Calculated properties

ThCr2Si2-type SrRh₂As₂, (100) slab, 4.0 Å slab / r2SCAN / specific surface energy: 1.02 J/m^2
CsCl-type RhZn, (110) slab, 18.9 Å slab / PBEsol / specific surface energy: 2.01 J/m^2